Simulation summary

orthorhombic Hf2NbAl [Cmcm, No. 63], (010) face, thickness t = 14.8 Å
functional: DFT-PBEsol
density of states within about 0.2 eV of the Fermi energy: 1.053 states/eV per atom

hexagonal Mn4ZnGaC2 [P-6m2, No. 187], (11-20) face, thickness t = 4.3 Å
functional: DFT-HSE06
density of states within about 0.2 eV of the Fermi energy: 0.317 states/eV per atom
degree of spin polarisation around EF: -5.99 %
largest local spin magnetic moment μ_spin: 3.285 μ_B

Co3PdNi3 [I4mm], (100) surface, 3.8 Å film
functional: DFT-r2SCAN
density of states within about 0.2 eV of the Fermi energy: 0.872 states/eV per atom
degree of spin polarisation around EF: -69.37 %
largest local spin magnetic moment μ_spin: 2.245 μ_B

monoclinic VTeSe4 [C2/m, No. 12], ultrathin sheet, thickness of 2 layers
functional: r2SCAN+D3(BJ)
density of states within about 0.2 eV of the Fermi energy: 0.204 states/eV per atom
degree of spin polarisation around EF: 50.43 %
largest local spin magnetic moment μ_spin: 1.543 μ_B

cubic MnIrCoAl [F-43m, No. 216], (110) face, thickness t = 4.1 Å
functional: DFT-r2SCAN
density of states within about 0.2 eV of the Fermi energy: 0.530 states/eV per atom
largest local spin magnetic moment μ_spin: 4.192 μ_B

triclinic La3Pt3Ge [P-1, No. 2], (010) face, thickness t = 10.9 Å
functional: DFT-HSE06
density of states within about 0.2 eV of the Fermi energy: 0.597 states/eV per atom

cubic CrIr3 [Pm-3m, No. 221], (111) face, thickness t = 4.4 Å
functional: DFT-r2SCAN
density of states within about 0.2 eV of the Fermi energy: 1.149 states/eV per atom
largest local spin magnetic moment μ_spin: 3.202 μ_B

tetragonal YScAg4 [P4/mmm, No. 123]
functional: DFT-HSE06
density of states within about 0.2 eV of the Fermi energy: 0.337 states/eV per atom

tetragonal TaTi4C5 [I4/m, No. 87], (001) face, thickness t = 6.5 Å
functional: DFT-r2SCAN
density of states within about 0.2 eV of the Fermi energy: 0.182 states/eV per atom

monoclinic FePt [C2/m, No. 12]
functional: vdW-DF2
density of states within about 0.2 eV of the Fermi energy: 0.723 states/eV per atom
average Fermi velocity: 3.684 10⁵ m/s
degree of spin polarisation around EF: -53.01 %
largest local spin magnetic moment μ_spin: 2.841 μ_B
measured: FePt (CuAuI type, P4/mmm): ordered moment = 2.8 μB (for Fe, 300 K, ordered, moment parallel to c, neutron diffraction)

orthorhombic Ta3WMo8 [Immm, No. 71], (001) face, thickness t = 9.5 Å
functional: DFT-PBEsol
density of states within about 0.2 eV of the Fermi energy: 0.937 states/eV per atom

tetragonal Zr3Ti2N5 [I4/mmm, No. 139], (110) face, thickness t = 8.9 Å
functional: HSE03
density of states within about 0.2 eV of the Fermi energy: 0.341 states/eV per atom

monoclinic HfTiNi2 [P21/m, No. 11], (010) face, thickness t = 4.0 Å
functional: MS1
density of states within about 0.2 eV of the Fermi energy: 0.959 states/eV per atom

CeRuSn [C2/m], (010) surface, 7.1 Å film
functional: DFT-PBEsol
density of states within about 0.2 eV of the Fermi energy: 1.601 states/eV per atom

BaPtAuBiSb [P21/m], (010) surface, 4.8 Å film
functional: DFT-PBEsol
density of states within about 0.2 eV of the Fermi energy: 0.458 states/eV per atom

TiNb2Ga2, (100)-oriented film, thickness: approx. 14 Å, indexing: ordered cell, substitution: In for outermost Ga
functional: DFT-HSE06
density of states within about 0.2 eV of the Fermi energy: 0.395 states/eV per atom
degree of spin polarisation around EF: 0.25 %
largest local spin magnetic moment μ_spin: 0.892 μ_B